DFT results

Crystal	Space group	Functional	Result
LaPt2GeSb	P21/m, #11	r²SCAN	4s orbital population per Ge atom (occupied states) 1.4; mean energy of the filled germanium 4s states measured from the Fermi level -9.12 eV; 4p orbital population per Ge atom (occupied states) 2.8; mean energy of the filled germanium 4p states measured from the Fermi level -3.63 eV; 5s orbital population per Sb atom (occupied states) 1.5; mean energy of the filled antimony 5s states measured from the Fermi level -10.32 eV
C14H24Cu2O18	P-1	r2SCAN+rVV10	2p orbital population per O atom (occupied states) 4.9; DOS-weighted average of E − E_VBM over occupied O 2p states -4.18 eV
PdAu intermetallic	C2/m, #12	r²SCAN	4d orbital population per Pd atom (occupied states) 9.4; mean energy of the filled palladium 4d states measured from the Fermi level -2.00 eV; 5d orbital population per Au atom (occupied states) 9.7; mean energy of the filled gold 5d states measured from the Fermi level -3.91 eV
Li4PbPtO6 (lithium lead platinum oxide)	C2, #5	r²SCAN	6s orbital population per Pb atom (occupied states) 1.0; DOS-weighted average of E − E_VBM over occupied Pb 6s states -7.30 eV; 6p orbital population per Pb atom (occupied states) 0.9; DOS-weighted average of E − E_VBM over occupied Pb 6p states -4.32 eV; 5d orbital population per Pt atom (occupied states) 7.6; DOS-weighted average of E − E_VBM over occupied Pt 5d states -3.52 eV